DFT results

* CsAgBr₂, (100)-oriented slab, about 10 Å thick: HSEsol theoretical smallest valence-to-conduction band gap at the same k-point 3.693 eV
* (11-20) Cd₃ZnS₃Te surface in P3m1, 4.1 Å film: HISS theoretical smallest valence-to-conduction band gap at the same k-point 3.788 eV
* (100) Cd₂ZnSeTe₂ surface in I-4m2, 4.4 Å film: HSEsol theoretical smallest valence-to-conduction band gap at the same k-point 2.609 eV
* InGa₄PAs₄ in R3m: HSE06 theoretical smallest valence-to-conduction band gap at the same k-point 0.875 eV
* (110) Pb₃Sn₃SeTe₅ surface in P2/m, 7.7 Å film: HSE06 theoretical smallest valence-to-conduction band gap at the same k-point 1.114 eV
* TiCl₂ in C2/m: rev-vdW-DF2 theoretical smallest valence-to-conduction band gap at the same k-point 0.229 eV
* GaNbO₄ in I4₁md: HSE06 theoretical smallest valence-to-conduction band gap at the same k-point 3.521 eV
* SrZrO3 in C2/c, (110) surface, 11.1 Å film: HSE12 theoretical smallest valence-to-conduction band gap at the same k-point 4.003 eV